Calculated properties

formula; space group; system; theory; calculated minimum direct band gap [eV]
hexagonal K3P; P6_3/mmc; (0001) slab, thickness t = 10.1 Å; HSE06@PBE; 0.888